{"compound": "Nb₃HfO₈", "space_group": "Immm", "method": "DFT (PBEsol)", "electronic density of states near the Fermi level (within about 0.4 eV) [states/eV per atom]": 0.305}